Calculated properties

Crystal	Space group	Method	Result
alpha-gallia	-	a calculation of effective masses (r2SCAN on HSE06's structure, without spin-orbit coupling)	holes' distance to the next band at their edge 0.22 eV
AlGa3O6	Pna2_1	r2SCAN+rVV10	holes' distance to the next band at their edge 0.11 eV
Cu2LuDyO4	P-3m1	r²SCAN	holes' distance to the next band at their edge 0.00 eV
NaPtAsS2	P21	r²SCAN	holes' distance to the next band at their edge 0.00 eV
delafossite YCuO2	R-3m	r²SCAN	holes' distance to the next band at their edge 0.32 eV
PtKAsS2	P2_1	r²SCAN	holes' distance to the next band at their edge 0.00 eV
Bi4Si3O12	I-43d	a calculation of effective masses (r2SCAN on HSE06's structure, without spin-orbit coupling)	holes' distance to the next band at their edge 0.00 eV
GaZn2Mg9Se12	Cm	r²SCAN	holes' distance to the next band at their edge 1.52 eV; holes' least distance to the next band, among the states near their edge 1.41 eV; distance from the holes' edge to the other spin's 0.00 eV
Zn4B6O13	I-43m	a calculation of effective masses (r2SCAN on HSE06's structure, without spin-orbit coupling)	holes' distance to the next band at their edge 0.30 eV
Be2Si3CN4	F222	a calculation of effective masses (r2SCAN on HSE06's structure, without spin-orbit coupling)	holes' distance to the next band at their edge 0.06 eV
cinnabar mercuric telluride	-	r²SCAN	holes' distance to the next band at their edge 0.26 eV
AlCu2BS4	I-4	a calculation of effective masses (r2SCAN on HSE06's structure, without spin-orbit coupling)	holes' distance to the next band at their edge 0.18 eV
alpha-BiBO	-	a calculation of effective masses (r2SCAN on HSE06's structure, without spin-orbit coupling)	holes' distance to the next band at their edge 0.67 eV
Ba2HfSnO6	Fm-3m	a calculation of effective masses (r2SCAN on HSE06's structure, without spin-orbit coupling)	holes' distance to the next band at their edge 0.00 eV